Calculated properties

Calculations on a C dangling bond (backed by three C, a C on a Si site of the top layer) with Sb in place of the C near the interface of SiO2 on the polar faces of 4H-SiC (model 4) (1.1 Å into the 4H-SiC from interface 1, the Si face, (0001), of 4H-SiC against SiO2) with r2SCAN meta-GGA (remark: one site in one model; shallow levels aren't counted) yield a lowest-energy charge state throughout the 4H-SiC gap of 0.00 e.